When a sheet of TaOI$_{2}$ (space group C2/m) (2-layer) is calculated with mTASK, the CBM depth below vacuum is 3.57 eV. When AuCu$_{2}$Ag$_{4}$In$_{2}$ (space group Cm) is calculated with PET-OMat-S (machine-learned potential), the mean atomic volume is 17.5 Å³ per atom. When BaAgSi (space group P2$_{1}$3) is calculated with PET-MAD-S 1.6 (machine-learned potential), the v$_{L}$ (polycrystal) is 3.656 km/s, the polycrystalline transverse sound velocity is 1.855 km/s and the Debye temperature from elastic constants is 204.9 K. When Rb substituting for K (site 1 of 2) in K3Ta2PbO9 (space group P-3m1) (1 in 6) is calculated with r2SCAN+SOC, the density of states within about 0.4 eV of the Fermi energy is 0.468 states/eV per atom. We ran r2SCAN+SOC on the (11$\bar{2}$0) surface plane of TaVN (space group P3m1) (film thickness 6.0 Å) (remark: doubtful: it includes the strain energy of another functional's geometry) and found that its surface energy per unit area is 2.97 J m-2. We ran CAM-B3LYP on CaBiS$_{2}$Br (space group C2/m) and found that its theoretical largest energy gap near the Fermi level is 5.168 eV and its theoretical HOMO-LUMO energy gap ΔE$_{HL}$ is 5.168 eV. When Ti5AlSb2 (space group I4/mcm) is calculated with BEEF-vdW (remark: doubtful: it includes the strain energy of another functional's geometry), the ΔE$_{f}$ is -0.48 eV atom⁻¹. We ran DFT-LDA on UPb$_{2}$ (space group Cmmm) and found that its density of states within about 0.2 eV of the Fermi energy is 2.366 states/eV per atom, its near-E$_{F}$ spin polarization is 69.30 % and its maximum spin magnetic moment on a single atom is 2.344 Bohr magnetons.